Simulation summary

Q: What does PBE give for Mn incorporated on the Ga sublattice (site 1 of 4) in trigonal InGa2N3 [P3m1, trigonal] (1 in 12) (remark: doubtful: it includes the strain energy of another functional's geometry)?
A: The energy of substitution is 1.17 eV.